Relaxed structures from a DFT study of SiCl3CH3 adsorbed on Ni/Si-terminated NiSi(010) (axes b < a < c)

They can include metastable forms and reference structures, such as a clean host or a free molecule. Learned potentials proposed many of the starting structures, and made any amorphous part.

A slab (CCl3H3Ni40Si41), relaxed in rev-vdW-DF2 with the first 32 atoms held:
88
Lattice="11.2008 0 0 -5.6004 10.3126 0 0 0 25" pbc="T T F"
Ni 1.742 0.04 6
Ni 7.342 0.04 6
Si -0.473 0.931 6
Si 5.128 0.931 6
Ni 1.058 2.618 6
Ni 6.659 2.618 6
Si 3.273 3.509 6
Si 8.873 3.509 6
Ni 1.742 5.196 6
Ni 7.343 5.196 6
Si -0.473 6.087 6
Si 5.128 6.087 6
Ni 1.058 7.774 6
Ni 6.659 7.774 6
Si -2.328 8.666 6
Si 3.273 8.666 6
Si 2.328 1.647 7.682
Si 7.928 1.647 7.682
Ni -1.058 2.538 7.682
Ni 4.542 2.538 7.682
Si 0.473 4.225 7.682
Si 6.073 4.225 7.682
Ni -1.742 5.117 7.682
Ni 3.858 5.117 7.682
Si -3.273 6.803 7.682
Si 2.328 6.803 7.682
Ni -1.058 7.695 7.682
Ni 4.542 7.695 7.682
Si 0.473 9.382 7.682
Si 6.073 9.382 7.682
Ni -1.742 10.273 7.682
Ni 3.858 10.273 7.682
Si 5.143 0.938 9.345
Si 3.259 3.518 9.345
Si 5.144 6.096 9.342
Si -2.338 8.673 9.348
Si 3.264 8.673 9.349
Ni 7.347 0.049 9.36
Ni 1.742 0.054 9.367
Si -0.468 0.948 9.355
Ni 1.055 2.632 9.357
Ni 6.663 2.631 9.354
Si 8.874 3.514 9.359
Ni 1.741 5.204 9.363
Ni 7.352 5.204 9.355
Si -0.463 6.089 9.352
Ni 1.054 7.786 9.354
Ni 6.658 7.786 9.351
Ni 4.532 2.55 10.999
Si 6.067 4.226 11.035
Ni -1.72 5.123 11.037
Ni 3.88 5.133 11.007
Si -3.265 6.796 11.043
Si 2.333 6.806 11.036
Ni -1.075 7.696 11.018
Ni 4.521 7.697 11.023
Si 0.455 9.377 11.037
Si 6.069 9.353 11.032
Ni -1.728 10.286 11.016
Ni 3.872 10.283 11.029
Si 7.921 1.643 11.052
Si 2.342 1.669 11.053
Ni -1.079 2.55 11.059
Si 0.478 4.202 11.06
Ni 1.762 0.061 12.555
Ni 7.322 0.069 12.58
Si -0.348 0.909 12.597
Ni 1.101 2.66 12.645
Ni 6.635 2.656 12.588
Ni 1.761 5.232 12.572
Ni 7.323 5.237 12.588
Ni 1.058 7.813 12.582
Ni 6.663 7.803 12.588
Si 5.187 0.914 12.668
Si 3.252 3.507 12.677
Si 8.759 3.5 12.671
Si -0.382 6.076 12.657
Si 5.191 6.073 12.671
Si -2.396 8.631 12.672
Si 3.187 8.648 12.664
H 1.958 0.304 15.245
Cl 0.45 3.348 15.444
Cl 9.869 0.584 15.963
C 1.875 0.59 16.307
H 2.767 1.167 16.59
Si 0.354 1.603 16.559
H -3.773 9.988 16.916
Cl 0.12 2.142 18.523

A slab (CCl3H3Ni40Si41), relaxed in rev-vdW-DF2 with the first 32 atoms held:
88
Lattice="11.2008 0 0 -5.6004 10.3126 0 0 0 25" pbc="T T F"
Ni 1.742 0.04 6
Ni 7.342 0.04 6
Si -0.473 0.931 6
Si 5.128 0.931 6
Ni 1.058 2.618 6
Ni 6.659 2.618 6
Si 3.273 3.509 6
Si 8.873 3.509 6
Ni 1.742 5.196 6
Ni 7.343 5.196 6
Si -0.473 6.087 6
Si 5.128 6.087 6
Ni 1.058 7.774 6
Ni 6.659 7.774 6
Si -2.328 8.666 6
Si 3.273 8.666 6
Si 2.328 1.647 7.682
Si 7.928 1.647 7.682
Ni -1.058 2.538 7.682
Ni 4.542 2.538 7.682
Si 0.473 4.225 7.682
Si 6.073 4.225 7.682
Ni -1.742 5.117 7.682
Ni 3.858 5.117 7.682
Si -3.273 6.803 7.682
Si 2.328 6.803 7.682
Ni -1.058 7.695 7.682
Ni 4.542 7.695 7.682
Si 0.473 9.382 7.682
Si 6.073 9.382 7.682
Ni -1.742 10.273 7.682
Ni 3.858 10.273 7.682
Si 5.145 0.934 9.342
Si 3.26 3.523 9.346
Si -2.341 8.674 9.344
Ni 7.35 0.048 9.355
Ni 1.743 0.052 9.359
Si -0.463 0.945 9.351
Ni 1.057 2.635 9.361
Ni 6.663 2.631 9.353
Si 8.87 3.514 9.354
Ni 1.744 5.207 9.36
Ni 7.348 5.205 9.353
Si -0.458 6.091 9.35
Si 5.137 6.096 9.351
Ni 1.06 7.786 9.363
Ni 6.656 7.787 9.357
Si 3.267 8.668 9.353
Si 2.333 1.645 11.044
Si 7.93 1.643 11.046
Ni -1.073 2.547 11.043
Ni 4.532 2.544 10.991
Si 6.073 4.22 11.037
Ni -1.723 5.123 11.02
Ni 3.879 5.129 11.032
Si -3.264 6.796 11.04
Ni -1.076 7.704 11.01
Ni 4.521 7.7 11.035
Si 0.458 9.387 11.034
Si 6.066 9.37 11.041
Ni -1.726 10.284 11.016
Ni 3.873 10.283 11.02
Si 0.476 4.218 11.064
Si 2.329 6.788 11.055
Ni 1.748 0.067 12.578
Ni 7.324 0.078 12.584
Ni 1.077 2.646 12.611
Ni 6.649 2.653 12.585
Si 3.218 3.482 12.639
Ni 1.736 5.229 12.619
Ni 7.343 5.228 12.586
Ni 1.047 7.819 12.571
Ni 6.669 7.808 12.584
Si -0.386 0.901 12.652
Si 5.185 0.921 12.669
Si 8.783 3.487 12.673
Si -0.413 6.085 12.655
Si 5.217 6.07 12.665
Si -2.397 8.642 12.666
Si 3.181 8.659 12.662
H 3.706 2.729 15.514
Cl 2.3 5.827 15.568
Cl 0.342 3.132 15.722
C 3.451 2.979 16.556
Si 1.959 4.065 16.595
H 4.305 3.496 17.017
H 3.251 2.049 17.107
Cl 1.445 4.555 18.519

A slab (CCl3H3Ni40Si41), relaxed in rev-vdW-DF2 with the first 32 atoms held:
88
Lattice="11.2008 0 0 -5.6004 10.3126 0 0 0 25" pbc="T T F"
Ni 1.742 0.04 6
Ni 7.342 0.04 6
Si -0.473 0.931 6
Si 5.128 0.931 6
Ni 1.058 2.618 6
Ni 6.659 2.618 6
Si 3.273 3.509 6
Si 8.873 3.509 6
Ni 1.742 5.196 6
Ni 7.343 5.196 6
Si -0.473 6.087 6
Si 5.128 6.087 6
Ni 1.058 7.774 6
Ni 6.659 7.774 6
Si -2.328 8.666 6
Si 3.273 8.666 6
Si 2.328 1.647 7.682
Si 7.928 1.647 7.682
Ni -1.058 2.538 7.682
Ni 4.542 2.538 7.682
Si 0.473 4.225 7.682
Si 6.073 4.225 7.682
Ni -1.742 5.117 7.682
Ni 3.858 5.117 7.682
Si -3.273 6.803 7.682
Si 2.328 6.803 7.682
Ni -1.058 7.695 7.682
Ni 4.542 7.695 7.682
Si 0.473 9.382 7.682
Si 6.073 9.382 7.682
Ni -1.742 10.273 7.682
Ni 3.858 10.273 7.682
Si 5.143 0.938 9.345
Si 3.259 3.518 9.345
Si 5.144 6.096 9.342
Si -2.338 8.673 9.348
Si 3.264 8.673 9.349
Ni 7.347 0.049 9.36
Ni 1.742 0.054 9.367
Si -0.468 0.948 9.355
Ni 1.055 2.632 9.358
Ni 6.663 2.631 9.354
Si 8.874 3.514 9.359
Ni 1.741 5.204 9.363
Ni 7.352 5.204 9.355
Si -0.463 6.089 9.352
Ni 1.054 7.786 9.354
Ni 6.659 7.786 9.351
Ni 4.532 2.55 10.999
Si 6.067 4.227 11.035
Ni -1.721 5.123 11.037
Ni 3.88 5.133 11.007
Si -3.265 6.796 11.043
Si 2.334 6.806 11.036
Ni -1.076 7.697 11.019
Ni 4.522 7.697 11.022
Si 0.454 9.377 11.037
Si 6.069 9.354 11.032
Ni -1.729 10.285 11.016
Ni 3.872 10.283 11.029
Si 7.921 1.643 11.052
Si 2.341 1.668 11.053
Ni -1.079 2.55 11.06
Si 0.477 4.203 11.06
Ni 1.761 0.061 12.557
Ni 7.322 0.068 12.579
Si -0.348 0.909 12.597
Ni 1.1 2.661 12.644
Ni 6.634 2.656 12.587
Ni 1.761 5.233 12.571
Ni 7.322 5.238 12.588
Ni 1.059 7.813 12.582
Ni 6.663 7.804 12.588
Si 5.186 0.913 12.668
Si 3.251 3.507 12.676
Si 8.758 3.501 12.67
Si -0.381 6.077 12.657
Si 5.19 6.074 12.672
Si -2.397 8.632 12.673
Si 3.187 8.648 12.664
H 1.836 0.258 15.276
Cl 0.456 3.363 15.447
Cl 9.748 0.679 15.932
C 1.744 0.547 16.336
H 2.655 1.085 16.638
Si 0.264 1.625 16.561
H -3.956 9.948 16.943
Cl 0.016 2.175 18.52

A slab (CCl3H3Ni40Si41), relaxed in rev-vdW-DF2 with the first 32 atoms held:
88
Lattice="11.2008 0 0 -5.6004 10.3126 0 0 0 25" pbc="T T F"
Ni 1.742 0.04 6
Ni 7.342 0.04 6
Si -0.473 0.931 6
Si 5.128 0.931 6
Ni 1.058 2.618 6
Ni 6.659 2.618 6
Si 3.273 3.509 6
Si 8.873 3.509 6
Ni 1.742 5.196 6
Ni 7.343 5.196 6
Si -0.473 6.087 6
Si 5.128 6.087 6
Ni 1.058 7.774 6
Ni 6.659 7.774 6
Si -2.328 8.666 6
Si 3.273 8.666 6
Si 2.328 1.647 7.682
Si 7.928 1.647 7.682
Ni -1.058 2.538 7.682
Ni 4.542 2.538 7.682
Si 0.473 4.225 7.682
Si 6.073 4.225 7.682
Ni -1.742 5.117 7.682
Ni 3.858 5.117 7.682
Si -3.273 6.803 7.682
Si 2.328 6.803 7.682
Ni -1.058 7.695 7.682
Ni 4.542 7.695 7.682
Si 0.473 9.382 7.682
Si 6.073 9.382 7.682
Ni -1.742 10.273 7.682
Ni 3.858 10.273 7.682
Si -0.46 0.94 9.348
Si 5.141 0.94 9.347
Si 8.862 3.515 9.346
Si -0.454 6.096 9.344
Si -2.341 8.673 9.342
Ni 1.745 0.048 9.352
Ni 7.351 0.048 9.352
Ni 1.062 2.636 9.367
Ni 6.658 2.631 9.359
Si 3.272 3.525 9.356
Ni 1.75 5.207 9.357
Ni 7.342 5.206 9.353
Si 5.13 6.094 9.359
Ni 1.064 7.787 9.363
Ni 6.653 7.786 9.356
Si 3.269 8.666 9.355
Si 2.333 1.621 11.034
Si 7.945 1.643 11.039
Ni -1.071 2.548 11.018
Ni 4.53 2.546 11.027
Si 6.081 4.219 11.049
Ni -1.73 5.13 10.999
Si -3.265 6.804 11.037
Ni -1.078 7.707 11.004
Ni 4.522 7.699 11.042
Si 0.465 9.385 11.032
Si 6.066 9.373 11.043
Ni -1.72 10.279 11.019
Ni 3.876 10.278 11.021
Si 0.458 4.246 11.051
Ni 3.881 5.132 11.061
Si 2.322 6.782 11.063
Ni 1.74 0.066 12.587
Ni 7.338 0.077 12.581
Ni 1.041 2.642 12.557
Ni 6.677 2.648 12.58
Si 3.15 3.485 12.601
Ni 1.698 5.235 12.641
Ni 7.367 5.231 12.586
Ni 1.035 7.815 12.571
Ni 6.681 7.817 12.589
Si -0.402 0.902 12.666
Si 5.209 0.916 12.662
Si 8.812 3.487 12.674
Si -0.453 6.088 12.672
Si 5.245 6.081 12.663
Si -2.387 8.648 12.673
Si 3.175 8.653 12.662
H 0.969 2.855 15.274
Cl 2.348 5.96 15.45
Cl 4.258 3.278 15.932
C 1.061 3.141 16.335
H 0.15 3.677 16.638
Si 2.539 4.221 16.561
H 1.163 2.228 16.939
Cl 2.786 4.768 18.521

A slab (CCl3H3Ni40Si41), relaxed in rev-vdW-DF2 with the first 32 atoms held:
88
Lattice="11.2008 0 0 -5.6004 10.3126 0 0 0 25" pbc="T T F"
Ni 1.742 0.04 6
Ni 7.342 0.04 6
Si -0.473 0.931 6
Si 5.128 0.931 6
Ni 1.058 2.618 6
Ni 6.659 2.618 6
Si 3.273 3.509 6
Si 8.873 3.509 6
Ni 1.742 5.196 6
Ni 7.343 5.196 6
Si -0.473 6.087 6
Si 5.128 6.087 6
Ni 1.058 7.774 6
Ni 6.659 7.774 6
Si -2.328 8.666 6
Si 3.273 8.666 6
Si 2.328 1.647 7.682
Si 7.928 1.647 7.682
Ni -1.058 2.538 7.682
Ni 4.542 2.538 7.682
Si 0.473 4.225 7.682
Si 6.073 4.225 7.682
Ni -1.742 5.117 7.682
Ni 3.858 5.117 7.682
Si -3.273 6.803 7.682
Si 2.328 6.803 7.682
Ni -1.058 7.695 7.682
Ni 4.542 7.695 7.682
Si 0.473 9.382 7.682
Si 6.073 9.382 7.682
Ni -1.742 10.273 7.682
Ni 3.858 10.273 7.682
Si 5.142 0.938 9.346
Si 3.259 3.518 9.345
Si 5.144 6.095 9.342
Si -2.338 8.673 9.348
Si 3.264 8.673 9.349
Ni 7.346 0.049 9.36
Ni 1.743 0.053 9.366
Si -0.468 0.948 9.355
Ni 1.055 2.632 9.358
Ni 6.663 2.631 9.355
Si 8.874 3.514 9.359
Ni 1.741 5.204 9.363
Ni 7.351 5.204 9.355
Si -0.463 6.09 9.352
Ni 1.054 7.786 9.354
Ni 6.658 7.786 9.351
Ni 4.531 2.55 11.001
Si 6.067 4.227 11.035
Ni -1.721 5.124 11.036
Ni 3.88 5.132 11.008
Si -3.266 6.797 11.043
Si 2.334 6.805 11.036
Ni -1.076 7.696 11.019
Ni 4.522 7.697 11.021
Si 0.454 9.376 11.037
Si 6.07 9.353 11.031
Ni -1.729 10.285 11.017
Ni 3.873 10.282 11.028
Si 7.922 1.642 11.052
Si 2.341 1.667 11.053
Ni -1.079 2.55 11.06
Si 0.477 4.204 11.06
Ni 1.761 0.06 12.558
Ni 7.322 0.067 12.578
Si -0.348 0.909 12.596
Ni 1.099 2.66 12.641
Ni 6.636 2.656 12.586
Ni 1.76 5.232 12.573
Ni 7.322 5.238 12.588
Ni 1.058 7.812 12.582
Ni 6.663 7.804 12.589
Si 5.187 0.913 12.668
Si 3.248 3.506 12.676
Si 8.759 3.503 12.669
Si -0.382 6.076 12.658
Si 5.189 6.074 12.672
Si -2.397 8.631 12.674
Si 3.187 8.647 12.663
H 1.653 0.145 15.309
Cl 0.472 3.334 15.482
Cl 9.584 0.773 15.88
C 1.551 0.428 16.37
Si 0.14 1.601 16.567
H 2.486 0.9 16.704
H -4.229 9.831 16.962
Cl -0.128 2.14 18.526
